DFT results

r²SCAN run on FeCoSi₄ (Fd3̄m, cubic) finished: E_f = -0.24 eV per atom
RPBE run on Zr2PtAg (P4/mmm) finished: E_f = -0.47 eV per atom
PBE run on BaCaRu2O6 (Imm2) finished: E_f = -1.75 eV per atom
PBEsol run on WSeTe (P6̄m2, hexagonal) (remark: doubtful: it includes the strain energy of another functional's geometry) finished: E_f = -0.23 eV per atom